Simulation summary

TaHf2S5Se in P3m1, +1% axial strain in the [1-100] direction / PBE+D3(BJ) / atomic volume: 21.0 Å³ per atom
Sn5Mn3Pr2 in Ibam / DFT-PBE / atomic volume: 23.0 Å³ per atom